DFT results

| compound | space group | method | mean density of states in a window of roughly ±0.2 eV centred on E$_{F}$ [states/eV per atom] |
|---|---|---|---|
| tetragonal SrRuCoAs$_{2}$ | I$\bar{4}$m2 | HSE12+SOC | 0.248 |